reduced-density amorphous InGaZnO4 (ρ = 4.75 g cm⁻³), O atom (bonded to 2 In, 1 Ga and 1 Zn at 2.08 to 2.12 Å), melt-quench model no. 6, without defects by r2SCAN (remark: such values missed their lab check; a learned potential made the glass) -> quadrupole coupling C_Q of ¹⁷O 2.87 MHz, field-gradient asymmetry η 0.48